With LAK, we obtain for orthorhombic RbPSe6 [Pca21] a formation energy per atom of -0.40 eV/atom.